With r²SCAN+rVV10, we obtain for a freestanding (100)-oriented film of rocksalt GaN (Fm-3m, 12 cation layers thick) (bare) (remark: not checked against measurements) a surface stress σ_s parallel to the 2.98 Å side of the cell (+ tensile, − compressive) of 4.07 N/m, an in-plane surface stress normal to the 2.98 Å lattice vector (positive = tensile) of 4.06 N/m and a magnitude of the shear component of the surface stress along the 2.98 Å axis of 0.00 N/m.